DFT results

According to r²SCAN+rVV10, 3-atom Ir cluster on H-passivated Si(111) with one H per surface Si atom (lowest form found, including any reaction with the surface) (remark: this method missed its lab check; it reacts with the surface, and a lower structure may well be missing) has a binding energy per atom against isolated adatoms (positive if bound) of 1.48 eV, an energy per atom relative to the bulk metal of 0.91 eV and a binding energy per atom against free atoms (positive if bound) of 6.66 eV.